DFT results

1. Al1 B1 N2 [No. 51]: r²SCAN effective mass of electrons 0.47 m_e
2. C8H7BrO2 [No. 2], +1% biaxial strain in the (001) plane: HSE06+D3(BJ) effective mass of electrons 6.27 m_e
3. As1 F1 Sr2 [No. 166]: LDA effective mass of electrons 0.21 m_e
4. Br1 Cs2 N3 [No. 127]: rSCAN (remark: doubtful) effective mass of electrons 0.70 m_e
5. F2 Na4 Sr1 Te2 [No. 123]: rev-vdW-DF2 effective mass of electrons 0.38 m_e
6. Cd2 S2 Se1 Zn1 [No. 156]: r²SCAN effective mass of electrons 0.14 m_e
7. C2H8ClNOPb [No. 2]: LDA effective mass of electrons 2.63 m_e
8. Al2SnTe [I-42d], on the lattice of Al2SnSe: HSE06 effective mass of electrons 0.36 m_e
9. Al1 Hf1 In1 Mg1 O6 [No. 146]: HSE06 effective mass of electrons 0.40 m_e
10. Br1 F1 Pb1 [No. 63]: LDA effective mass of electrons 0.35 m_e
11. vacancy-ordered double perovskite Cs2PtI6: mBJ effective mass of electrons 0.54 m_e
12. high tridymite (SiO2): PBEsol+D3 effective mass of electrons 2.38 m_e; vs expt.: SiO2 (amorphous): electron mass 0.5 m_e (film, tunnelling effective mass, thermally grown thin oxide, Fowler-Nordheim tunnelling)
13. Ca3 Hf1 O7 Ti1 [No. 107], at 12 GPa: LAK effective mass of electrons 0.70 m_e
14. K7 Li5 O16 Sb4 [No. 3]: HSE06 effective mass of electrons 0.46 m_e
15. layered LiCrO2, +0.8% uniaxial strain along [0001]: PBEsol (remark: not the ground state) effective mass of electrons 1.16 m_e
16. Al4P3As [R3m], on the lattice of Ga4P3As: HSE06 effective mass of electrons 0.31 m_e
17. Sr10N4SeS3 [P1], -2% biaxial strain in the (010) plane: MS0 effective mass of electrons 0.34 m_e
18. Cd3Be2Te5 [Imm2]: PBEsol effective mass of electrons 0.12 m_e
19. Ba3 Mo1 O9 Y2 [No. 164]: PBEsol (remark: doubtful) effective mass of electrons 0.89 m_e
20. C4H6N6S3 [C2/c]: r2SCAN+rVV10 (remark: doubtful) effective mass of electrons 4.54 m_e
21. Cd1 Pb3 Se1 Te3 [No. 8], at 2 GPa: PBEsol (remark: doubtful: the gap is so narrow that the bands may be inverted) effective mass of electrons 0.16 m_e
22. Bi2 O6 U1 [No. 164], +3% biaxial strain in the (0001) plane: HISS effective mass of electrons 3.83 m_e
23. wolframite InTaO4, -3% uniaxial strain along [100], other dimensions held: vdW-DF2 effective mass of electrons 1.07 m_e
24. Ba2 Hf1 Se4 [No. 11]: HSE06 effective mass of electrons 0.61 m_e
25. Se2 W1 [No. 187]: GFN1-xTB (tight binding) (remark: doubtful: it relaxed to a cell whose proportions differ from the given one's by over 8%) effective mass of electrons 0.69 m_e
26. Al6 As3 In2 P5 [No. 156]: r²SCAN effective mass of electrons 0.39 m_e
27. S1 Se1 Te2 Zn4 [No. 8]: WC effective mass of electrons 0.11 m_e
28. Br1 Ca2 I3 [No. 164]: optB88-vdW effective mass of electrons 0.37 m_e
29. Ca1 O10 Sr1 Ti4 [No. 1]: WC (remark: doubtful) effective mass of electrons 1.25 m_e
30. Al4 As1 B1 Sb4 [No. 44]: mBJ effective mass of electrons 0.18 m_e
31. Ca1 O3 Pd1 [No. 186], on the lattice of CaNiO3: PBEsol effective mass of electrons 1.11 m_e
32. Al1 B2 P2 Sb1 [No. 156]: WC+SOC (remark: doubtful: the gap is so narrow that the bands may be inverted) effective mass of electrons 0.36 m_e